Compound, Theory, Remark, Result
tantalum(110)/1L platinum diselenide, r²SCAN+rVV10, the sheet didn't stay whole, unrelaxed work of separation 5.423 J/m²; spacing 1.93 Å; work function of the contact 4.923 eV; change of vacuum level on adding the sheet 0.430 eV
ZrW2(111) [Fd-3m]/cobalt distannide (110) [I4/mcm], r²SCAN+rVV10, -, work of separation 4.44 J/m²; shortest distance across 2.49 Å; contact potential 0.70 eV